Simulation summary

Compound & Space group & Case & Method & Remark & Result \\
\hline
Sc2Rh6B & Fm-3m & neutral Rh-on-Sc antisite, 36-atom cell & r2SCAN & - & density of states within about 0.4 eV of the Fermi level 0.767 states/eV per atom \\
tetragonal SrCa₄Mg & #123 & - & r2SCAN & - & density of states within about 0.2 eV of the Fermi level 1.039 states/eV per atom \\
hexagonal TiPtIn & #189 & - & PBEsol & - & volume 17.3 Å³/atom \\
ε-Ti2N & P42/mnm & neutral N vacancy, 24-atom cell & revTPSS & - & density of states within about 0.4 eV of the Fermi level 0.610 states/eV per atom \\
Mg6Te5Se & C2/m & - & LAK & doubtful & mean electron effective mass 0.23 m_e \\
hexagonal FrScSe₂(11-20) slab & #194 & t_film = 8.0 Å & PET-MAD-S 1.6 (machine-learned potential) & - & surface energy 0.32 J/m2 \\
tetragonal NbCoAl & #107 & Mn dopant on a Nb site, substitution level 1/9 & r2SCAN & doubtful: the cells may be in different spin or electronic states, so their differences needn't come from the stated change & density of states within about 0.4 eV of the Fermi level 0.549 states/eV per atom; spin polarisation near the Fermi level -0.59 %; net spin moment of the cell 4.174 μB \\
tetragonal Cs₂CuAuI₆(100) slab & #139 & t_film = 8.1 Å & HSE06 & - & calculated smallest direct gap 1.886 eV \\
tetragonal RhGa₄(101) slab & #114 & t_film = 7.9 Å & HSE06 & - & work function 3.88 eV \\
orthorhombic CuRh₂Sn₂ & #51 & - & HSE06 & - & density of states within about 0.4 eV of the Fermi level 0.367 states/eV per atom \\
tetragonal NbCuAl & #107 & neutral Nb vacancy, 27-atom supercell, referenced to the pure elements & optB88-vdW & doubtful: it includes the strain energy of another functional's geometry & formation energy 1.98 eV \\
cubic Cd₄Al₆O₁₂S & #217 & neutral O vacancy, 46-atom supercell, referenced to the pure elements & SevenNet-l3i5 (machine-learned potential) & - & formation energy 5.78 eV \\